Calculated properties

Task: estimate the HSE06 + one-dimensional multiphonon theory result for a substitutional Cd impurity at the Zr site (CdZr) in baddeleyite (ZrO2) (spin-polarized, total moment 1 μB at charge state +1 and 0 μB at charge state 0) (remark: the same atoms are lower as another defect; the host also self-traps holes; from an extrapolated curve; near or past the s-wave limit, so it only shows fast capture; such values missed their lab check badly, and real capture can be far faster).
Answer: direct multiphonon-emission cross section for valence-band hole capture at room temperature, q = 0 1.2e-14 cm², direct multiphonon-emission cross section for valence-band hole capture at 150 K, q = 0 1.3e-14 cm², direct multiphonon-emission cross section for valence-band hole capture at 450 K, q = 0 1.1e-14 cm², hole capture coefficient C_p at room temperature by direct multiphonon capture, initial charge state 0 7.5e-08 cm³/s and E_a of the hole-capture cross-section σ_p(T) around 300 K (initial charge state q = 0) 0.00 eV

Q: What does TASK give for an Al vacancy near the interface of pseudomorphic Al0.25Ga0.75N on GaN(0001) (6.1 Å into the Al0.25Ga0.75N from interface 2, the N face, (000-1), of GaN against Al0.25Ga0.75N, at a site bonded to 4 N) (remark: one site in one model; the defect moves or rebonds away from this site; the same calculation in HSE06 missed its lab check)?
A: The E_t − E_v (+3/0), GaN is 0.08 eV.

Q: What does r2SCAN ΔSCF on HSE06 geometries give for an O atom (bonded to 2 Si at 1.62 to 1.63 Å with an angle of 149°; 2.7 Å from the defect's centre; at the Si0.75Ge0.25/SiO2 interface at the channel's lower face) at a Si dangling bond (backed by two Ge and one O) with added CH3 (charge 0; 1.1 Å into the amorphous SiO2 from the Si0.75Ge0.25/SiO2 interface at the channel's lower face) in a stack of HfO2/SiO2 on Si0.75Ge0.25(001) pseudomorphically strained to Si (remark: atoms' shifts narrowly missed their lab check; one small model of the interface; the alloy is an ordered stand-in)?
A: The O 1s chemical shift relative to the same atom in the absence of the defect is -0.11 eV.

Q: What does r2SCAN give for an O atom (bonded to 2 Ga and 1 Zn; 3.07 Å from the defect) at an O vacancy holding two H (charge 0; as two H on metals; the missing O was bonded to 1 Ga and 3 Zn; nearest metals Zn at 1.7 Å, Zn at 2.0 Å, Ga at 2.3 Å, Zn at 2.9 Å and Ga at 3.2 Å) in non-crystalline In–Ga–Zn oxide with [In]:[Ga]:[Zn] = 1:3:2 (remark: not checked against measurements; a learned potential made the glass; with the core hole its sign may differ)?
A: The initial-state O 1s core-level shift (CLS) from the mean O binding energy in the defect-free film is 0.27 eV and the defect-induced initial-state shift in the O 1s binding energy of the same atom is 0.06 eV.

Q: What does binary-encounter-Bethe (BEB) theory on Hartree-Fock orbitals with an ωB97M-V threshold give for gaseous VH(NHMe)3 (name: hydridotris(methylamido)vanadium) (remark: not checked against measurements; its ionization threshold is unsure)?
A: The total electron-impact ionization cross section at 50 eV is 18.1 Å², the total electron-impact ionization cross section at 70 eV is 19.4 Å², the total electron-impact ionization cross section at 100 eV is 19.1 Å², the total electron-impact ionization cross section at 200 eV is 15.5 Å², the total electron-impact ionization cross section at 500 eV is 9.27 Å² and the total electron-impact ionization cross section at 1000 eV is 5.66 Å².

Task: estimate the r2SCAN result for an O atom (bonded to 2 In and 1 Ga; 3.98 Å from the defect) at interstitial H (charge -1; as a hydroxyl; nearest metals Ga at 2.6 Å, Ga at 2.7 Å, In at 2.7 Å, In at 2.8 Å and In at 3.2 Å) in non-crystalline In–Ga–Zn oxide with [In]:[Ga]:[Zn] = 3:1:1 (remark: not checked against measurements; a learned potential made the glass; metals trap two of the electrons, and in HSE06 such forms are almost never as stable as charge +1; without the cell's charged background, about 0.2 eV higher per unit of positive charge; with the core hole its sign may differ).
Answer: initial-state O 1s core-level shift (CLS) from the mean O binding energy in the defect-free film 0.01 eV and defect-induced initial-state shift in the O 1s binding energy of the same atom -0.05 eV

Q: What does r2SCAN give for Mn diffusion in bulk hcp Ru (remark: this method missed its lab check)?
A: The energy penalty for substitutional occupancy by Mn relative to its most stable state there is 0.00 eV and the energy of the Mn_Ru–v_Ru pair above the most favourable Mn configuration there is 2.76 eV.

Task: estimate the HSE06 result for a substitutional Ag impurity at the Al site (AgAl) in sapphire (Al2O3) (spin-polarized, total moment 2 μB at charge state 0 and 1 μB at charge state -1) (remark: such energies were too low in their lab check).
Answer: vertical emission energy for radiative electron capture at charge state 0 4.02 eV, vertical photoionisation energy for electron release from charge state -1 6.34 eV, vertical emission energy for radiative hole capture at charge state -1 1.77 eV and vertical hole photoionization energy of the defect in charge state 0 4.09 eV